Simulation summary

HSE06 gives a Si dangling bond (backed by two Si and one Ge, a model of the Pb1 centre) with added F near the interface of SiO2 on Si0.75Ge0.25(001) strained to Si (1.0 Å into the Si0.75Ge0.25 from interface 1) (remark: one site in one model; shallow levels aren't counted; a lower structure may be missing) a thermodynamically stable charge state for all Fermi levels in the Si₀.₇₅Ge₀.₂₅ gap of 0.00 e.